At the HSE06 level, B on Ge's site next to a vacancy of Si in zinc-blende SiGe (space group F-43m) (an ordered alloy, charge 0, spin 1/2, about Cs symmetry, nucleus: Ge with 3 Si at 2.41 to 2.48 Å, 3.69 Å from the atom with the most spin, mean of 2 alike) (remark: rough, as it's sensitive to the k-mesh; the isotropic part lacks core polarization) shows an a_iso(⁷³Ge) of -32.8 MHz and an anisotropic ⁷³Ge hyperfine coupling constant b (A∥ = a + 2b) of -1.93 MHz.
According to PBEsol on HSE06 geometries, the point defect Va_Ge in argutite (GeO2) (charge -3, spin 1/2, about C1 symmetry, nucleus: Ge with 6 O at 1.76 to 1.98 Å, 4.33 Å from the atom with the most spin) (remark: the isotropic part lacks core polarization) has an a_iso(⁷³Ge) of 2.07 MHz and an anisotropic ⁷³Ge hyperfine coupling constant b (A∥ = a + 2b) of 0.01 MHz.